{"formula": "BaTa2O6", "sg": "#162", "case": "+3% biaxial strain in the (11-20) plane, other dimensions held", "xc": "DFT-HSE06", "calculated bandgap [eV]": 5.76, "measured": "unstrained BaTa2O6 (orthorhombic): band gap 4.1 eV"}
{"formula": "Ir2In2B", "sg": "#12", "xc": "DFT-HSE06", "calculated bandgap [eV]": 0.00}
{"formula": "Ag7Al", "sg": "Fm-3m", "xc": "r²SCAN+D3(BJ)-ATM", "calculated bandgap [eV]": 0.00}
{"formula": "Al2NP", "sg": "#26", "case": "-1% biaxial strain in the (010) plane", "xc": "ωB97X", "calculated bandgap [eV]": 6.22}
{"formula": "ZnSiP2", "sg": "#8", "xc": "DFT-HSE06", "calculated bandgap [eV]": 1.02, "measured": "ZnSiP2 (chalcopyrite, I-42d): band gap 2.13 eV (300 K, pseudodirect, undoped)"}
{"formula": "AlBN2", "sg": "R3m", "xc": "DD-PBE0", "calculated bandgap [eV]": 4.78}
{"formula": "1T-VTe2", "case": "+4.5% shear strain between [1-100] and [11-20]", "xc": "PBEsol+DMFT", "calculated bandgap [eV]": 0.00}
{"formula": "BaYSe2F", "sg": "P4/mmm", "xc": "PBEsol0", "calculated bandgap [eV]": 3.06}